Compound, Space group, Case, Functional, Remark, Result
Cd6Te5Se, "Cm, no. 8", +0.75% (010) biaxial strain, PBEsol, -, E(ε) − E(0) 0.739 meV/atom; ⟨σ∥⟩ (tension positive) 0.478 GPa
AuPtAg10, "Fmmm, no. 69", +3% biaxial (100) strain at constant perpendicular cell length, MACE-MPA-0 (machine-learned potential), -, E(ε) − E(0) 18.59 meV/atom; ⟨σ∥⟩ (tension positive) 5.085 GPa
SrTa2O6, C2/m, +2.4% shear strain between [100] and [010], r²SCAN-L, -, E(ε) − E(0) 1.245 meV/atom; shear component of the stress tensor 1.107 GPa
Al2Ga3PAs4, "R3m, no. 160", -0.8% uniaxial deformation along [11-20], PBEsol, -, E(ε) − E(0) 0.512 meV/atom; σ_uniaxial (tensile > 0) -0.927 GPa
SnCu3, "P6_3/mmc, no. 194", +1.5% (11-20) biaxial strain, PET-MAD-S 1.6 (machine-learned potential), -, E(ε) − E(0) 2.934 meV/atom; ⟨σ∥⟩ (tension positive) 2.186 GPa
ZrGeO4, "Cmmm, no. 65", -2.25% biaxial (010) strain at constant perpendicular cell length, MACE-MPA-0 (machine-learned potential), -, E(ε) − E(0) 22.61 meV/atom; ⟨σ∥⟩ (tension positive) -14.76 GPa
BiGaO4, "Cmmm, no. 65", [100]–[001] shear strain: +2.25%, SCAN, -, E(ε) − E(0) 1.157 meV/atom; shear component of the stress tensor 1.400 GPa
Ca4Po3Te, Pm-3m, +3.6% biaxial strain in the (001) plane, PET-MAD-S 1.6 (machine-learned potential), -, E(ε) − E(0) 22.34 meV/atom; ⟨σ∥⟩ (tension positive) 2.660 GPa
Nb2O2IBr3, "P1, no. 1", +2% uniaxial deformation along [010], r²SCAN+D3(BJ), -, E(ε) − E(0) 2.913 meV/atom; σ_uniaxial (tensile > 0) 1.934 GPa
SnCuS3, "R-3, no. 148", -2.25% uniaxial deformation along [0001], LDA, doubtful: it relaxed to a cell whose proportions differ from the given one's by over 8%, E(ε) − E(0) 0.542 meV/atom; σ_uniaxial (tensile > 0) -0.344 GPa
ceria (CeO2), Fm-3m, -1% biaxial strain in the (001) plane, LAK, -, E(ε) − E(0) 3.999 meV/atom; ⟨σ∥⟩ (tension positive) -4.015 GPa
Al2O3, "R3m, no. 160", -1.2% (10-10) biaxial strain, PET-MAD-S 1.6+D3(BJ) (machine-learned potential), -, E(ε) − E(0) 3.076 meV/atom; ⟨σ∥⟩ (tension positive) -4.620 GPa
Cs2K2ZnP2, R-3m, +1.5% biaxial strain in the (11-20) plane, PET-MAD-S 1.6 (machine-learned potential), -, E(ε) − E(0) 1.689 meV/atom; ⟨σ∥⟩ (tension positive) 0.447 GPa
ZnO, "I4cm, no. 108", -1.5% (110) biaxial strain, Tersoff (force field), doubtful: it relaxed to a cell whose proportions differ from the given one's by over 8%, E(ε) − E(0) 131.5 meV/atom; ⟨σ∥⟩ (tension positive) -98.16 GPa
GeSb2Te4, "R3m, no. 160", +2% uniaxial deformation along [11-20], r²SCAN+rVV10, -, E(ε) − E(0) 2.302 meV/atom; σ_uniaxial (tensile > 0) 1.154 GPa
wurtzite GaAs, P63mc, "-1.5% biaxial strain in the (11-20) plane, other dimensions held", MS1, -, E(ε) − E(0) 4.187 meV/atom; ⟨σ∥⟩ (tension positive) -2.090 GPa
PbN3Cl, "P2_1/m, no. 11", +2.4% uniaxial deformation along [001], PBEsol, -, E(ε) − E(0) 0.958 meV/atom; σ_uniaxial (tensile > 0) 0.728 GPa
Ga2InTe2Se, "Cm, no. 8", +3% biaxial (001) strain at constant perpendicular cell length, r²SCAN+D3(BJ), -, E(ε) − E(0) 9.451 meV/atom; ⟨σ∥⟩ (tension positive) 1.503 GPa
Ga5InBAs7, "R3m, no. 160", +1.5% uniaxial deformation along [0001], PBEsol, -, E(ε) − E(0) 2.143 meV/atom; σ_uniaxial (tensile > 0) 2.066 GPa
SrBi2S6, P-31m, -1% uniaxial strain along [1-100], mBEEF, -, E(ε) − E(0) 0.359 meV/atom; σ_uniaxial (tensile > 0) -0.378 GPa
BaGa, R-3m, -1.5% uniaxial strain along [11-20], HSE06, -, E(ε) − E(0) 1.297 meV/atom; σ_uniaxial (tensile > 0) -0.814 GPa
HfTi2Te6, P-31m, -3% biaxial strain in the (0001) plane, HSE06+D3(BJ), doubtful, E(ε) − E(0) 16.02 meV/atom
SbNbO4, "Cmc2_1, no. 36", -0.8% (001) biaxial strain, r²SCAN, -, E(ε) − E(0) 1.285 meV/atom; ⟨σ∥⟩ (tension positive) -1.847 GPa
Mn2BaSb2, "I4/mmm, no. 139", +2% uniaxial deformation along [100], HSE06, not the ground state; doubtful, E(ε) − E(0) 2.701 meV/atom; σ_uniaxial (tensile > 0) 1.456 GPa
AlGaN2, "R3m, no. 160", +2% (0001) biaxial strain, PBEsol, -, E(ε) − E(0) 12.02 meV/atom; ⟨σ∥⟩ (tension positive) 8.674 GPa
Cu2Cd2Ca3As4, "P-3m1, no. 164", -2.25% (11-20) biaxial strain, r²SCAN, -, E(ε) − E(0) 9.088 meV/atom; ⟨σ∥⟩ (tension positive) -3.088 GPa
CoWZrSi2, "I-4m2, no. 119", +1.5% (110) biaxial strain, HSE06, doubtful, E(ε) − E(0) 8.223 meV/atom; ⟨σ∥⟩ (tension positive) 5.844 GPa
Sc2TeSe3, "P1, no. 1", -1.5% (010) biaxial strain, PET-OMat-S (machine-learned potential), -, E(ε) − E(0) 2.256 meV/atom; ⟨σ∥⟩ (tension positive) -0.931 GPa
wurtzite CdSe, "P6_3mc, no. 186", +1% (10-10) biaxial strain, PET-OMat-S (machine-learned potential), -, E(ε) − E(0) 1.258 meV/atom; ⟨σ∥⟩ (tension positive) 0.665 GPa
cubic GaN, -, +1.5% uniaxial deformation along [111], MS-B86bl, -, E(ε) − E(0) 1.541 meV/atom; σ_uniaxial (tensile > 0) 4.204 GPa
BaB2GeO6, "R-3, no. 148", +1.5% uniaxial deformation along [0001], r²SCAN+D3(BJ), -, E(ε) − E(0) 0.637 meV/atom; σ_uniaxial (tensile > 0) 1.165 GPa
SnLa2SrO6, "R-3, no. 148", -1.5% uniaxial deformation along [11-20], PET-OMat-S (machine-learned potential), -, E(ε) − E(0) 1.560 meV/atom; σ_uniaxial (tensile > 0) -2.046 GPa